Computed values

| formula | space group | case | method | remark | surface energy [J/m2] | measured |
|---|---|---|---|---|---|---|
| HfNbNiSi2 | C2/m | (010) surface, 7.6 Å film | r2SCAN+rVV10 | - | 2.78 | - |
| Ag3SeF2 | Immm | (010) surface, 10.3 Å film | HSE06 | doubtful: it includes the strain energy of another functional's geometry | 0.18 | - |
| Zn5S4Se (100) surface | No. 119 | 3.8-Å-thick slab | PBEsol+D3(BJ) | doubtful: it includes the strain energy of another functional's geometry | 0.72 | - |
| gallium antimonide (11-20) surface | No. 166 | 8.7-Å-thick slab | HSE12s | doubtful: it includes the strain energy of another functional's geometry | 0.58 | - |
| HfTiMoNi intermetallic | No. 99 | (110)-oriented surface, 4.5-Å-thick slab | PET-OMat-S (machine-learned potential) | - | 1.90 | - |
| Ti4CO5 (100) surface | No. 12 | 12.2-Å-thick slab | LDA | - | 0.96 | - |
| HfRuCoAl | F-43m | (110) surface, 4.3 Å film | r2SCAN | - | 2.32 | - |
| barium palladium chloride BaPdCl4 | No. 60 | (010)-oriented surface, 18.6-Å-thick slab | PBEsol | - | 0.22 | - |
| HfZr2Ga2 intermetallic | No. 127 | (100)-oriented surface, 10.8-Å-thick slab | PBEsol | - | 2.26 | - |
| Al4GaAs2Sb3 (100) surface | No. 119 | 8.4-Å-thick slab | PET-OMat-S+D3(BJ) (machine-learned potential) | - | 0.77 | - |
| titanium iron nitride Ti3FeN | No. 63 | (110)-oriented surface, 11.4-Å-thick slab | LDA | doubtful: it includes the strain energy of another functional's geometry | 2.63 | - |
| hafnium aluminum nitride Hf6Al2N | No. 225 | (111)-oriented surface, 15.0-Å-thick slab | HSE06 | doubtful: it includes the strain energy of another functional's geometry | 1.95 | - |
| ZrAu intermetallic | No. 123 | (101)-oriented surface, 9.8-Å-thick slab | LDA+SOC | doubtful: it includes the strain energy of another functional's geometry | 1.69 | - |
| FeCo5Ga4 intermetallic | No. 123 | (110)-oriented surface, 4.0-Å-thick slab | PBEsol | - | 1.96 | - |
| titanium rhodium nickel boride Ti2Rh4Ni2B | No. 139 | (101)-oriented surface, 8.8-Å-thick slab | r2SCAN+rVV10 | - | 2.70 | - |
| niobium (001) surface | No. 66 | 4.8-Å-thick slab | EAM (force field) | - | 1.67 | Nb (Im-3m): mean surface energy = 2.1 J/m² (high temperature, printed temperature unit doubtful) |
| RhAl8 intermetallic | No. 139 | (110)-oriented surface, 11.9-Å-thick slab | HSEsol | doubtful: it includes the strain energy of another functional's geometry | 1.20 | - |
| ScGa intermetallic | No. 63 | (100)-oriented surface, 15.8-Å-thick slab | PET-MAD-S 1.6 (machine-learned potential) | - | 1.66 | - |
| scandium indium gallium nitride Sc2In2GaN5 | No. 12 | (100)-oriented surface, 13.8-Å-thick slab | PET-OMat-S+D3(BJ) (machine-learned potential) | - | 2.79 | - |
| Nb4Au intermetallic | No. 12 | (001)-oriented surface, 16.2-Å-thick slab | r2SCAN | - | 2.21 | - |
| beryllium zinc telluride Be2ZnTe3 | No. 9 | (010)-oriented surface, 18.3-Å-thick slab | PBEsol+D3(BJ) | doubtful: it includes the strain energy of another functional's geometry | 0.70 | - |
| Zn3CdS3Te (010) surface | No. 8 | 5.9-Å-thick slab | PET-MAD-S 1.6+D3(BJ) (machine-learned potential) | - | 0.44 | - |
| strontium copper selenide SrCu2Se2 | No. 164 | (11-20)-oriented surface, 8.2-Å-thick slab | r2SCAN | - | 0.44 | - |
| Ag2TeS (100) surface | No. 36 | 8.9-Å-thick slab | PBEsol | - | 0.29 | - |
| CoPt2Cu intermetallic | No. 123 | (110)-oriented surface, 3.8-Å-thick slab | HSE06 | doubtful: it includes the strain energy of another functional's geometry | 1.90 | - |
| AlGaNAs (100) surface | No. 31 | 8.7-Å-thick slab | HISS | doubtful: it includes the strain energy of another functional's geometry | 0.64 | - |
| Li2HgSiSe4 | I-42m | (100) surface, 8.6 Å film | PBEsol | - | 0.49 | - |
| Ru3Ga2Al intermetallic | No. 65 | (100)-oriented surface, 6.3-Å-thick slab | AM05 | doubtful: it includes the strain energy of another functional's geometry | 2.25 | - |
| RhSn4 intermetallic | No. 68 | (110)-oriented surface, 5.5-Å-thick slab | LDA | doubtful: it includes the strain energy of another functional's geometry | 0.73 | - |
| YCo4Sn6 intermetallic | No. 121 | (001)-oriented surface, 4.6-Å-thick slab | r2SCAN+rVV10 | doubtful: it includes the strain energy of another functional's geometry | 1.41 | - |
| strontium silver tantalum sulfide SrAgTaS4 | No. 11 | (100)-oriented surface, 11.8-Å-thick slab | r2SCAN+D3(BJ)-ATM+SOC | - | 0.64 | - |
| CdBa2B2O6 (100) surface | No. 12 | 8.5-Å-thick slab | mBEEF | doubtful: it includes the strain energy of another functional's geometry | 0.69 | - |